* free-standing (100) slab of antipolar orthorhombic (Pbca) ZrO2 with 6 cation layers, 2 adsorbed HCl per face per 27 Å² surface unit cell, indices based on a 10.1 × 5.3 × 5.1 Å unit cell: r2SCAN+rVV10 (remark: not checked against measurements) longitudinal surface stress along the 5.08 Å edge of the surface cell (negative if compressive) -1.65 N/m, surface stress τ transverse to the 5.08 Å unit-cell edge (τ > 0 tensile) -2.30 N/m, absolute off-diagonal component of the surface stress tensor, with one axis along the 5.08 Å cell edge 0.01 N/m